crystal & symmetry & case & functional & remark & energy per atom referenced to the Amm2 structure [meV/atom] \\
\hline
Sr$_{2}$ZrHfO$_{6}$ & P4mm & - & PBE & doubtful: it includes the strain energy of another functional's geometry & -0.25 \\
lead zirconate titanate 50/50 & R3m & - & LDA & - & -7.91 \\
Sr$_{2}$ZrTiO$_{6}$ & I4/m & - & rigid-ion Morse (force field) & doubtful & -23.54 \\
rhombohedral BaTiO3 & R3m & - & LDA & doubtful: it includes the strain energy of another functional's geometry & -0.64 \\
BaCaZr$_{2}$O$_{6}$ & P4/mmm & - & RPBE & doubtful: it includes the strain energy of another functional's geometry & 16.38 \\
KYSn$_{2}$O$_{6}$ & Fm$\bar{3}$m & - & r2SCAN & - & 162.7 \\
Sr$_{2}$ZrSnO$_{6}$ & I4/m & - & MACE-MPA-0 (machine-learned potential) & - & -55.09 \\
NaYZr$_{2}$O$_{6}$ & Fm$\bar{3}$m & - & revPBE & doubtful: it includes the strain energy of another functional's geometry & 189.8 \\
MgZnO2 & R-3m & - & PBE+D3(BJ) & doubtful: it includes the strain energy of another functional's geometry & 5.79 \\
AuGa3 & Fm-3m & - & optB86b-vdW & doubtful: it includes the strain energy of another functional's geometry & 18.64 \\
KAlZr$_{2}$O$_{6}$ & Amm2 & initial space group Cm & MACE-MPA-0 (machine-learned potential) & - & 0.00 \\
CsNbO3 & R3m & - & r2SCAN & doubtful: it includes the strain energy of another functional's geometry & 41.50 \\